{"formula": "orthorhombic ordered Sn0.75Ge0.25O2", "sg": "Immm, no. 71", "case": "holes", "xc": "PBEsol on HSE06 bands", "300 K charge-carrier drift mobility parallel to the a-axis [cm2/V·s]": 20, "μ_drift (∥ b, 300 K) [cm2/V·s]": 23, "c-axis drift mobility (300 K) [cm2/V·s]": 20}
{"formula": "tetragonal ordered Hf0.25Zr0.75O2", "sg": "I-42m, no. 121", "case": "holes", "xc": "PBEsol on HSE06 bands with spin–orbit coupling", "remark": "At their thermal speed the carriers would travel less than 0.5 nm between collisions, so transport in bands, which the calculation assumes, doesn't hold", "μ_drift (300 K) [cm2/V·s]": 4.3, "μw (300 K) [cm2/V·s]": 78, "diffusion coefficient D at 300 K [cm²/s]": 0.11, "momentum relaxation time at 300 K [fs]": 4.9, "percentage of resistivity due to acoustic-phonon scattering, rounded to the nearest 5 percent": 5, "conductivity effective mass m*c at T = 300 K [m_e]": 2.0}
{"formula": "2H-WSe2", "sg": "P63/mmc", "case": "electrons", "xc": "PBEsol on HSE06 bands with spin–orbit coupling", "300 K charge-carrier drift mobility parallel to the a-axis [cm2/V·s]": 200, "c-axis drift mobility (300 K) [cm2/V·s]": 210}
{"formula": "HgO", "sg": "P3221", "case": "holes", "xc": "PBEsol on HSE06 bands with spin–orbit coupling", "300 K charge-carrier drift mobility parallel to the a-axis [cm2/V·s]": 6.5, "c-axis drift mobility (300 K) [cm2/V·s]": 9.0}
{"formula": "6H-SiC", "case": "electrons", "xc": "PBEsol on HSE06 bands", "300 K charge-carrier drift mobility parallel to the a-axis [cm2/V·s]": 600, "c-axis drift mobility (300 K) [cm2/V·s]": 78}